Within PW91, a 2D sheet of rhombohedral TiSSe (R3m, rhombohedral) (3L) (remark: doubtful: the smearing may have much effect on the result) is found to have an ionization potential of 6.14 eV.